Simulation summary

alpha-PbF2 in Pnma, (001) surface, 15.7 Å film | RPBE (remark: doubtful: it includes the strain energy of another functional's geometry) | surface energy σ 0.07 J m-2
ilmenite-type ZnSnO₃ in R-3 | DFT-PBEsol | maximum zone-centre vibrational frequency of the computational cell 605.7 cm⁻¹
AuCu₄Al₅ in Cm, (010) slab, 4.1 Å thick | EAM (force field) | surface energy σ 1.14 J m-2
GaAlN₂ in P3m1, neutral Al monovacancy (VAl), 36-site supercell | PBE0@PBE | computed largest gap near EF 1.902 eV | computed gap between the highest occupied and lowest unoccupied levels 1.109 eV | total magnetic moment per cell 3 Bohr magnetons | maximum site-projected spin moment 0.243 Bohr magnetons